DFT (LDA) predicts that a (100) slab of Pt₂PdB [Cmcm] (6.7 Å film) has a workfunction of 5.33 eV. vdW-DF2 predicts that a (110) slab of Mg₂PtSn [P4/mmm] (4.4 Å film) (remark: doubtful) has a workfunction of 4.24 eV. DFT (LDA) predicts that a (100) slab of Ir₇Rh₃ [C2/m] (13.5 Å film) has a workfunction of 5.24 eV. DFT-HSE06 gives the (110) surface of WPd4Au [Pmmm] (6.8 Å film) a workfunction of 5.05 eV. DFT-r2SCAN predicts that the (010) surface of CaMg5Sn6 [C2/m] (14.3 Å film) has a workfunction of 3.76 eV. r2SCAN+SOC predicts that a (010) slab of Sc₃GeTe₂ [C2/c] (6.0 Å film) has a workfunction of 3.62 eV. DFT-PBEsol gives the (110) surface of Sc5NiAg4 [P4/mmm] (9.3 Å film) a workfunction of 3.53 eV. DFT-PBEsol gives a (110) slab of Hf₄MnRh₃ [P4/mmm] (4.5 Å film) a workfunction of 3.94 eV. DFT-r2SCAN gives a (001) slab of RhCo₄ [I4/mmm] (8.7 Å film) a workfunction of 4.24 eV. mBEEF gives a (101̄0) slab of LaAgAl₄Ge₂ [R3̄m] (6.1 Å film) a workfunction of 4.06 eV. DFT-PBEsol gives Sb_Te in a sheet of ordered MoS₀.₅SeTe₀.₅ (25% Sb) (remark: doubtful) a workfunction of 5.09 eV. DFT-HSE06 predicts that the (111) surface of L12 Pt3In [Pm-3m] (11.5 Å film) has a workfunction of 4.85 eV. SG4 predicts that a (110) film of RhPtPd2Ga2 (about 7 Å thick (on the ordered crystal's own axes)) has a workfunction of 4.63 eV. DFT-HSE06 gives a (110) slab of Co₃Pt₂Al (about 8 Å thick ({110} on the underlying tetragonal axes), with Mn for the outermost Al) (remark: doubtful) a workfunction of 4.73 eV. BEEF-vdW gives the (100) surface of CaTaIr [P4/nmm] (8.9 Å film) a workfunction of 3.78 eV. DFT-r2SCAN gives the (100) surface of B19 TiPd [Pmma] (11.3 Å film) a workfunction of 4.15 eV. r2SCAN+SOC predicts that a (101̄0) slab of ZrRhGa [P6̄2m] (18.7 Å film) has a workfunction of 4.02 eV. DFT-PBEsol predicts that a (110) slab of HfPd₂Cu [P4/mmm] (7.1 Å film) has a workfunction of 4.46 eV. HISS predicts that a (100) slab of LaRhNiGa₂ [P4/nmm] (6.4 Å film) has a workfunction of 3.69 eV. DFT-r2SCAN predicts that a (101̄0) slab of CaCdPb [P6̄2m] (6.7 Å film) has a workfunction of 3.30 eV. DFT-r2SCAN predicts that a (110) slab of Y₂Cu₂Ga [Cmmm] (7.7 Å film) has a workfunction of 2.97 eV. DFT-HSE06 gives a (0001) slab of Sc₄Pd₂Al [R3̄m] (14.7 Å film) a workfunction of 2.75 eV. DFT-PBEsol predicts that a (110) slab of MgPdAu₆ [Fmmm] (9.3 Å film) has a workfunction of 5.02 eV. r2SCAN+SOC predicts that a (112̄0) slab of Pd₃AuSn₆ [R3̄m] (6.6 Å film) has a workfunction of 4.42 eV. r2SCAN+D3(BJ) gives the (100) surface of CaMgPt2Al [I-4m2] (10.2 Å film) a workfunction of 3.70 eV. DFT-r2SCAN predicts that a (110) slab of HfNb₂CN₂ [I4mm] (11.1 Å film) has a workfunction of 2.87 eV. HISS gives the (11-20) surface of Nb4Rh [R-3m] (9.1 Å film) a workfunction of 4.45 eV. SOGGA predicts that the (110) surface of YScCu [I4mm] (11.7 Å film) has a workfunction of 3.06 eV. HSEsol gives a (001) slab of CrIr₂ (about 8 Å thick ({0001} on the underlying hexagonal axes)) a workfunction of 5.37 eV. DFT-PBEsol predicts that a (010) slab of ordered Ga₀.₅Al₀.₅As₀.₅Sb₀.₅ [Cm] (13.3 Å film) has a workfunction of 4.47 eV. DFT-PBEsol gives a (111) slab of Hf₆Zr₂N [Fm3̄m] (5.1 Å film) a workfunction of 4.31 eV. HSEsol predicts that a (110) slab of Co₄NiAl₅ [P4/mmm] (4.0 Å film) has a workfunction of 4.74 eV.